Calculated properties

formula, symmetry, system, method, result
ordered LaIr2Sn1.5Ge0.5, No. 115, "neutral Sn vacancy defect (4-fold site), 30-atom cell, from the pure elements", MACE-MPA-0 (machine-learned potential), energy of formation 0.54 eV
InAl3P4, Cm, "(010) surface, 5.9 Å film", HSE, mean distance to the closest neighbouring atom 2.354 Å; extent of the slab's atomic coordinates along the surface normal 4.474 Å; min. internuclear distance 2.301 Å
Bi2 O1 Sr4, No. 107, "(100) surface plane, 9.9 Å film", HSE, electron affinity (EA) 2.35 eV
Al2 In1 P2 Sb1, No. 156, -, GGA-PBEsol, elastic constant C33 127.7 GPa; elastic constant C44 23.01 GPa; VRH Poisson's ratio 0.317; empirical Vickers hardness estimate 3.932 GPa; longitudinal wave velocity of the polycrystalline aggregate 4.938 km/s; transverse elastic wave velocity in the polycrystal 2.556 km/s